Simulation summary

Formula	Symmetry	Case	Theory	Volume [Å³/atom]
B3AlSb3As	Pmm2	-	PET-OMat-S (machine-learned potential)	19.8
trigonal Ba3FeSn2O9	P-3m1, #164	uniaxial strain ∥ [11-20]: +0.8%	PBEsol	13.4
tetragonal WCo3Si5	I-4m2, #119	-	r2SCAN	13.1
Pb2HfSnO6	P4/mmm	-	r2SCAN	13.8
triclinic Zr10CrW	P-1, #2	+1.6% biaxial strain parallel to (001)	r2SCAN	21.9
trigonal CaMg5As4	P-3m1, #164	-1% biaxial strain parallel to (0001)	PET-MAD-S 1.6 (machine-learned potential)	21.9
tetragonal MgTaIr2	P4/mmm, #123	-	HISS+SOC	15.5
orthorhombic TaWC2	Imm2, #44	-	r2SCAN	10.9
rhombohedral Ac2SeH4	R-3m, #166	-	r2SCAN	17.4
LiScPdGe	P-43m	-	r2SCAN	16.3
tetragonal Sn13C	I-4m2, #119	-	PBEsol	31.6
tetragonal YSb2O4Cl	P4/mmm, #123	-	LAK	16.2